Task: estimate the DFT-HSE06 result for Au₂Ge₃ [P6₃/mmc].
Answer: N(E) within ~0.2 eV of EF 0.368 states/eV per atom

Task: estimate the r2SCAN+rVV10 result for FeIr₈ [I4/mmm] (biaxially strained by +3% in the (001) plane) (remark: doubtful: the average over energy may be far from the value at the Fermi level itself, and can even change the other way).
Answer: N(E) within ~0.2 eV of EF 0.921 states/eV per atom

Q: What does mBEEF give for ReSSe₅W₂ [Cm] (biaxially strained by +3% in the (001) plane)?
A: The N(E) within ~0.2 eV of EF is 0.547 states/eV per atom.

Q: What does OFR2 give for Al₃Au₂Pt [P4/mmm]?
A: The N(E) within ~0.2 eV of EF is 0.266 states/eV per atom.

Q: What does DFT-r2SCAN give for LaCuGe [P-6m2] (+0.75% biaxial strain in the (0001) plane)?
A: The N(E) within ~0.2 eV of EF is 0.513 states/eV per atom, the average Fermi velocity is 2.539 10⁵ m/s, the energy difference ΔE with respect to the unstrained lattice is 1.494 meV atom⁻¹ and the mean in-plane stress (negative in compression) is 1.475 GPa.

Q: What does DFT-r2SCAN give for NiS₆Ti₃ [R-3] (uniaxial ε_[1-100] = +3%, ε⊥ = 0)?
A: The N(E) within ~0.2 eV of EF is 0.355 states/eV per atom, the energy difference ΔE with respect to the unstrained lattice is 7.142 meV atom⁻¹ and the uniaxial stress (+ tensile, − compressive) is 4.719 GPa.

Q: What does DFT (LDA) give for Co₅Pt [P-62m]?
A: The N(E) within ~0.2 eV of EF is 0.833 states/eV per atom, the spin polarisation in the vicinity of the Fermi level is -51.51 %, the largest single-site spin moment (m_max) is 1.673 Bohr magnetons and the orbital moment m_orb of the most strongly magnetic element is 0.072 Bohr magnetons.

Task: estimate the DFT-r2SCAN result for AlCuTa [Imma] (remark: doubtful: two programs disagree under PBEsol).
Answer: N(E) within ~0.2 eV of EF 0.487 states/eV per atom

Q: What does DFT-PBEsol give for Al₂Cu₃NbNi₂ [P3m1]?
A: The N(E) within ~0.2 eV of EF is 0.523 states/eV per atom.

Q: What does DFT (LDA) give for W [Fd-3m] (biaxially strained by +0.75% in the (001) plane)?
A: The N(E) within ~0.2 eV of EF is 1.337 states/eV per atom, the energy difference ΔE with respect to the unstrained lattice is 0.774 meV atom⁻¹ and the mean in-plane stress (negative in compression) is 1.203 GPa.

Task: estimate the DFT (LDA) result for BiMgZr [P4/nmm].
Answer: N(E) within ~0.2 eV of EF 0.315 states/eV per atom

Task: estimate the WC result for Hf3Zr2N4 [C2/m].
Answer: N(E) within ~0.2 eV of EF 0.361 states/eV per atom

Q: What does DFT-r2SCAN give for Au₅Li₄ [I4/mmm]?
A: The N(E) within ~0.2 eV of EF is 0.329 states/eV per atom.

Q: What does DFT-PBEsol give for SbAlPAs [I41md]?
A: The N(E) within ~0.2 eV of EF is 0.329 states/eV per atom.

Task: estimate the rSCAN result for NbWMo6 [P4/mmm].
Answer: N(E) within ~0.2 eV of EF 0.491 states/eV per atom

Task: estimate the TASK result for Zr4TiMg5 [P4/mmm] (-1% biaxial strain in the (001) plane).
Answer: N(E) within ~0.2 eV of EF 0.514 states/eV per atom

Q: What does DFT-HSE06 give for Ge₄Sc₂Y [Immm]?
A: The N(E) within ~0.2 eV of EF is 0.262 states/eV per atom.

Q: What does PBEsol+SOC give for B₂Ir₃U [P6/mmm]?
A: The N(E) within ~0.2 eV of EF is 1.034 states/eV per atom, the largest single-site spin moment (m_max) is 1.581 Bohr magnetons and the largest orbital moment magnitude on any atom is 1.577 Bohr magnetons.

Q: What does WC give for HfTa₃ [Fm-3m]?
A: The N(E) within ~0.2 eV of EF is 1.549 states/eV per atom and the average Fermi velocity is 4.782 10⁵ m/s.

Task: estimate the PBEsol+SOC result for AlNiO3 [R3c].
Answer: N(E) within ~0.2 eV of EF 0.247 states/eV per atom, largest single-site spin moment (m_max) 0.731 Bohr magnetons and largest orbital moment magnitude on any atom 0.039 Bohr magnetons

Task: estimate the MS-PBEl result for HfSTe [P3m1].
Answer: N(E) within ~0.2 eV of EF 0.179 states/eV per atom

Task: estimate the DFT-r2SCAN result for Ni5In3 [Cmmm] (+1.6% biaxial strain in the (010) plane).
Answer: N(E) within ~0.2 eV of EF 0.567 states/eV per atom, energy difference ΔE with respect to the unstrained lattice 4.065 meV atom⁻¹ and mean in-plane stress (negative in compression) 2.843 GPa

Q: What does AM05 give for Ta6WPd [I4/mmm]?
A: The N(E) within ~0.2 eV of EF is 0.583 states/eV per atom.

Q: What does DFT-r2SCAN give for Co₂Rh₃Ru₃ [Pmm2] (at a pressure of 2.5 GPa)?
A: The N(E) within ~0.2 eV of EF is 1.037 states/eV per atom, the spin polarisation in the vicinity of the Fermi level is 4.30 % and the largest single-site spin moment (m_max) is 1.850 Bohr magnetons.